DFT results

compound, case, functional, remark, segregation energy from the film's middle (negative if favorable) [eV per N]
a free-standing (101) film of 6 cation layers cut from tetragonal (P42/nmc) Hf0.5Zr0.5O2, "indexed on a 3.6 × 3.6 × 5.2 Å cell, Hf and Zr in alternate planes, with 2 H2O taken up on each face, doped with 2 N for O and 1 O vacancy per 45 Å² cell, dopants in the second cation layer at the face with the higher vacuum level before doping", PBEsol on r2SCAN+rVV10 geometries, the same calculation in r2SCAN+rVV10 missed its lab check; includes a lasting rearrangement of the host, -0.041